First-principles data

## Al₂WO₆ in P321
DFT-r2SCAN results
formation energy: -2.8 eV/atom

## MoNi₂Si₂ in Cmc2₁
DFT-r2SCAN results
formation energy: -0.3 eV/atom

## NbNi3P3 in Pnma
r²SCAN+rVV10 results
formation energy: -0.6 eV/atom

## SnO₂(N₂O₄) in P2₁/c
r²SCAN+rVV10 results
formation energy: -0.7 eV/atom

## NiAuB in Cmcm
DFT-r2SCAN results
formation energy: -0.2 eV/atom

## AuVCl₆ in P2₁/c
r²SCAN+U+rVV10 results
formation energy: -0.9 eV/atom

## Cu₃MoO₆ in C2/c
DFT-r2SCAN results
formation energy: -1.2 eV/atom

## CaAg4MgO4 in C2221
DFT-r2SCAN results
formation energy: -1.3 eV/atom